Simulation summary

formula; system; functional; remark; log₁₀ of the uptake-rate ratio of oxidized Cu to SiO2 at 150 °C; log₁₀ of the uptake-rate ratio of oxidized Cu to SiO2 at 250 °C; log₁₀ of the uptake-rate ratio of oxidized Cu to SiO2 at 350 °C
(100) face of Cu2O with 5.6 bridging OH groups per square nanometer, as a model of natively oxidized copper, against amorphous SiO2 with 4.1 OH groups per square nanometer; initial uptake of pentakis(dimethylamido)tantalum with no inhibitor, p_precursor = 10 Pa; transition-state theory on rev-vdW-DF2//r2SCAN+rVV10 (no better than guessing on published processes); "this method missed its lab check on sticking probabilities; first steps on ideal surfaces, not a film's selectivity; one patch of a glass that a learned potential made; the slab has a lower form; this approach missed its lab check on selectivity"; -1.9; -3.0; -3.8